Simulation summary

rev-vdW-DF2 gives Cl at a subsurface interstitial site of Mo(100) (1.3 Cl atoms/nm², lowest-energy site 2.15–4.3 Å below the surface) (remark: metastable, as a structure with a displaced host atom lies over 1 eV lower) a ν_min(Cl) (lowest of 3 modes, fixed host) of 217 cm⁻¹, a frequency ν of the second stiffest of the three localized Cl modes with the host held fixed of 445 cm⁻¹ and a highest of the three Cl normal-mode frequencies in a rigid host of 470 cm⁻¹. PBE0-D3(BJ)/SMD//B3LYP-D4 predicts that the aqueous oxidation of the Si-Sb bond of SiH2(OH)-SbH2 (a cluster model of antimony-doped silicon) by peracetic acid (3 further explicit waters, etchant at 1 mol/L, multistep oxidation) (remark: this method missed its lab check; the change with temperature is unreliable) has a decadic logarithm of the Eyring–Polanyi rate per bond in s⁻¹ at 80 °C with etchant at 1 mol dm⁻³ of 0.4. G0W0@ωB97X-D3(BJ)//ωB97X-D3(BJ) gives gaseous aniline a binding energy of occupied level 7, counted from the highest, with levels of like energy grouped of 14.3 eV, a binding energy of occupied level 8, counted from the highest, with levels of like energy grouped of 14.5 eV, a binding energy of occupied level 9, counted from the highest, with levels of like energy grouped of 14.8 eV, a binding energy of occupied level 10, counted from the highest, with levels of like energy grouped of 16.2 eV, a binding energy of occupied level 11, counted from the highest, with levels of like energy grouped of 17.2 eV and a binding energy of occupied level 12, counted from the highest, with levels of like energy grouped of 17.4 eV. RPBE predicts that an isolated W adatom on Rh(111) covered with 0.25 ML of C (remark: not checked against measurements; the adatom is metastable, as it's lower once it enters or rearranges the surface; it may sink or react before it hops; the added element's arrangement is assumed) has an adatom migration barrier for hopping in the most favorable direction of 1.249 eV. r2SCAN+rVV10 on rev-vdW-DF2 geometries predicts that an ordered monolayer of the carboxylic acid C13H26O2 (R-COOH → RCOO* + ½ H2, R = dodecyl) on adsorbate-free RuAl(110) (1-molecule cell, 3.99 molecules/nm²) (remark: not checked against measurements; r2SCAN+rVV10's magnetism here may be an artefact) has a monolayer formation energy per molecule from the uncoated substrate and the vapor (negative values favorable) of -2.30 eV and a bare-surface work function Φ0 of 4.80 eV. LAK on r2SCAN geometries predicts that an O atom (bonded to 3 Ga; 2.83 Å from the defect) at an O vacancy (charge 0; the missing O was bonded to 3 Ga; nearest metals Ga at 1.6 Å, Ga at 1.7 Å, Ga at 2.3 Å, Ga at 3.2 Å and Ga at 3.3 Å) in gallium zinc oxide (amorphous, 5 Ga per 1 Zn) (remark: such values missed their lab check; a learned potential made the glass; includes a lasting rearrangement of the glass) has a ¹⁷O quadrupole coupling constant (C_Q) of 5.42 MHz. PBEsol on r2SCAN geometries predicts that antimony diffusion by exchange with a vacancy in Ta2AlC (P6_3/mmc, No. 194) (Al-site substitutional–vacancy pair, vacancy also on the Al site) (remark: the same calculation in r2SCAN missed its lab check; diffusion in real samples may be far faster) has a Q with thermal equilibrium vacancies (relative to bulk Al) of 3.30 eV. r2SCAN+rVV10//rev-vdW-DF2 gives the reaction AlH(CH3)2* → Al(CH3)2* + H* on Al/Cu-terminated η2-CuAl(001) (axes b < c < a) (remark: the same calculation in rev-vdW-DF2 missed its lab check) a reaction barrier measured from the adsorbed reactant of 0.74 eV and a transition-state level on the energy profile, with the gas-phase reactant as zero of -1.29 eV. transition-state theory with Eckart tunneling on ωB97M-V//ωB97X-D3(BJ) predicts that the reaction Ir(hfac)(CO)2 + N2H4 → Ir(NH2NH)(CO)2 + Hhfac in the gas phase (Hhfac: hexafluoroacetylacetone (enol), hfac: hexafluoroacetylacetonate) (remark: this method missed its lab check on rates) has a log₁₀ of the second-order rate constant (cm³ molecule⁻¹ s⁻¹) in the infinite-pressure limit at 100 °C of -21.6, a log₁₀ of the second-order rate constant (cm³ molecule⁻¹ s⁻¹) in the infinite-pressure limit at 200 °C of -20.2, a log₁₀ of the second-order rate constant (cm³ molecule⁻¹ s⁻¹) in the infinite-pressure limit at 300 °C of -19.3 and a log₁₀ of the second-order rate constant (cm³ molecule⁻¹ s⁻¹) in the infinite-pressure limit at 400 °C of -18.6. B2GP-PLYP-D3(BJ)//ωB97X-D3(BJ) gives gaseous Mg(EtCp)(NH2) (name: amido(ethylcyclopentadienyl)magnesium) (remark: not checked against measurements; the ion is at best metastable) an electron affinity (adiabatic) of -0.06 eV and a negative-ion vertical detachment energy of 0.53 eV. r2SCAN meta-GGA gives a Janus monolayer of SnS-type PbGeSe2 with the GeSe half above and the PbSe half below (with the ferroelectric distortion removed, ferroelectric-phase lattice kept) (remark: not checked against measurements) a total energy with respect to the polar structure of 269.48 meV per 4-atom cell. ωB97M-V/C-PCM//B3LYP-D4 predicts that the aqueous reaction SiHF2(SiH3) + NH2OH → SiF2(ONH2)(SiH3) + H2 (undissociated molecules at 1 mol/L in pure water, no explicit solvent) (remark: checked against only a few measurements) has a change in Gibbs energy on reaction at 25 °C of -84.1 kJ mol⁻¹. r2SCAN+rVV10 gives the ligand transfer F* + Sn(acac)2 → acac* + SnF(acac), which hands acac to the added Zr atom (originally bonded to 6 F) on β-ZrF4(100) slab with one ZrF4 unit added (cell area 1.54 nm²) (remark: crowded by its periodic images) a zero-point correction to the adsorption energy before reaction of 0 eV. PBE0-D3(BJ)/SMD//B3LYP-D4 predicts that Ge-Si bond oxidation in an aqueous medium with H2O2 as the oxidizing agent (SiGe represented by a Ge(SiH3)(OH)2-SiH3 cluster) (6 extra explicit H2O, [etchant] = 1 M, multistep oxidation pathway) (remark: this method missed its lab check; no saddle was found, so a constrained structure stands in for it) has a TS3 free energy vs. free reactants (Ge-Si bond rupture, 25 °C) of 62.6 kJ mol⁻¹. CCSD(T)//ωB97X-D3(BJ) gives the gas-phase reaction MoCl5 + SiH3OH → Mo(OSiH3)Cl4 + HCl (second reactant: a molecular model of a lone silanol, in its smallest model; surface modeled: silica) (remark: not checked against measurements) a ΔHr(T = 298 K) of -39.8 kJ mol⁻¹. HSE06 on r2SCAN geometries gives a Ga atom (bonded to 5 O; 3.29 Å from the defect) at an O vacancy holding two H (charge 0; as two H on metals; the missing O was bonded to 3 In and 1 Ga; nearest metals In at 2.1 Å, Ga at 2.2 Å, In at 2.4 Å, In at 2.4 Å and Ga at 3.7 Å) in amorphous In-Ga-Zn oxide (In:Ga:Zn = 3:2:1) (remark: such values missed their lab check; a learned potential made the glass) a ⁷¹Ga quadrupolar coupling constant C_Q of -30.7 MHz. harmonic transition-state theory on r2SCAN+rVV10//rev-vdW-DF2 gives the reaction SiH3N(CH3)2* → N(CH3)2* + SiH3* on Si-terminated MnP-type RhSi(011) (axes b < a < c) precovered with 10.1 F per nm² (A = 1.58 nm²) (remark: the same calculation in rev-vdW-DF2 missed its lab check on clean surfaces' barriers; the surface itself rearranges; the layer rearranges into a lower form than its reference; it may split as it lands; the layer has a lower arrangement that the search missed; the barrier may be far too high, as the path may not begin at the reactant's lowest pose; counts from the reactant's rearranged layer; the top may be too high, as its layer is in a higher form than the reactant's; may include a further rebuilding of the surface; only an estimate, as no saddle converged; may be too fast, as any rise to the separated fragments isn't counted; further bonds break past the saddle) a log10 of the forward rate constant in s⁻¹ at 200 °C of 9.4, a log10 of the forward rate constant in s⁻¹ at 300 °C of 9.8 and a log10 of the forward rate constant in s⁻¹ at 400 °C of 10.1. PBEsol on HSE06 geometries gives Li_i–In_Hf in monoclinic hafnia (P2_1/c, No. 14) (charge +1, spin 1/2, about C1 symmetry, nucleus: Li with 5 O at 1.84 to 2.13 Å, 1 In at 2.36 Å and 1 Hf at 2.62 Å, part of the defect, 6.38 Å from the atom with the most spin) a ⁷Li isotropic hyperfine coupling constant of -0.22 MHz, a dipolar HFCC A_dip of ⁷Li (A∥ = A_iso + 2A_dip) of 0.25 MHz, an e²qQ/h for ⁷Li of -0.25 MHz and a ∫(ρ↑ − ρ↓) dV over the atom's Voronoi cell of 0.000 electrons. DD-PBE0 on HSE06 geometries gives P on Ga's site in zinc-blende GaP (F-43m) (charge -1, spin 1/2, about C3v symmetry, nucleus: P with 3 Ga at 2.32 Å, 3.2 Å from the atom with the most spin) (remark: the isotropic part lacks core polarization) an isotropic ³¹P hyperfine coupling constant of 29.2 MHz and a b(³¹P) (A∥ = a + 2b) of 5.24 MHz. r2SCAN+rVV10 predicts that initially bare hexagonal La2O3(0001), after adsorbing 11.6 HBr per nm² (1.20 nm² cell) (remark: a rebuilt layer, which a real surface needn't reach) has a mean Bader charge of added H bonded to 1 O of 0.58 e and an average H–O bond length of added H bonded to 1 O of 0.969 Å. RPBE predicts that diffusion of the pair of substitutional B and a vacancy on Si sites along the (110) twin boundary in MnP-type NiSi (remark: not checked against measurements; a path might leave an antisite behind) has a migration energy along [001] of 1.16 eV, a migration energy along [1-10] of 1.16 eV, a migration barrier along the easiest direction, referenced to bulk of 0.38 eV and a migration barrier in the easiest direction minus the bulk's, plus the segregation energy of -0.49 eV. HSE06 on r2SCAN geometries predicts that an In atom (bonded to 5 O; to 4 O without the defect; 2.86 Å from the defect) at an O vacancy holding two H (charge 0; as one H on metal and a hydroxyl; the missing O was bonded to 2 In and 1 Ga; nearest metals Ga at 1.9 Å, In at 2.3 Å, In at 2.5 Å, Zn at 3.2 Å and Zn at 3.8 Å) in amorphous In-Ga-Zn oxide (In:Ga:Zn = 5:1:6) (remark: such values missed their lab check, which had only other elements; a learned potential made the glass; it may ionize in a larger cell) has a ¹¹⁵In C_Q of 164 MHz. r2SCAN+rVV10 gives polar Pca2₁ Hf0.5Zr0.5O2 containing Be on 3.12% of cation sites together with compensating O-site vacancies on 1.56% of O sites (in-plane lattice fixed to the polar phase's (111) plane at +2% biaxial strain, most stable orientation of this phase, one Zr16Hf15BeO63 special quasirandom structure) an ECN(Be) of 3.0, a mean bond length around Be of 1.562 Å, an ECN(Hf) of 6.6, a mean bond length around Hf of 2.134 Å, an ECN(Zr) of 6.5 and a mean bond length around Zr of 2.150 Å. rev-vdW-DF2 predicts that atomic zinc adsorbed on ruthenium (0001) with zinc preadsorbed at 15.7 atoms/nm² (A = 1.02 nm²) (remark: this method missed its lab check on clean surfaces) has a ΔE_ads (negative for stable adsorption) of -0.55 eV and an E_ads − E_ads(clean surface), positive if weaker of 1.09 eV.